alpha-Al2O3 (space group R-3c), Hg on Al's site, net spin 1 μB at charge -2 and 0 μB at charge -3 / HISS / ΔQ in the one-dimensional configuration coordinate diagram (-2/-3) 2.33 amu^½ Å / peak atomic displacement for the -2/-3 charge-state pair 0.15 Å
cubic rhodium (space group Fm-3m), self-supporting film (orientation (111), thickness 3.08 nm), 14 layers of atoms, upper face decorated with ordered hydrogen adatoms (8 nm⁻²), J ∥ [10-1], T = 300 K / PBEsol on rescaled r²SCAN geometries (remark: not checked against measurements; functionals differ widely on its moments) / width-normalized ballistic conductance 67.1 G₀/nm / ballistic conductance per unit cross-sectional area 1.70 ×10¹⁵ S/m² / ballistic conductance per area normalized to the bulk value 0.731 / conductivity normalised by its bulk value at the same constant τ 0.537 / fraction of the adsorbate-free film's ballistic conductance along the same lattice direction 0.913
reaction Hf(NH2)Cp2Cl* → HfCp2Cl* + NH2* on Hf/N-terminated HfN(100) / rev-vdW-DF2 / TS Hf···N distance (bond cleavage) 2.94 Å / magnitude of the TS imaginary frequency with the slab atoms held fixed 191 cm⁻¹ / Q_ads^TS (Bader, net) -1.50 e / zero-point vibrational energy correction to the forward reaction barrier -0.07 eV
diamond cubic silicon (space group Fd-3m), complex of N at a substitutional site and O at an interstitial site, total spin moment of 0 μB in the +1 charge state and 1 μB in the 0 charge state / DD-r²SCAN / ε(+/0) − Ev 0.16 eV / donor ionization energy (+/0) 0.98 eV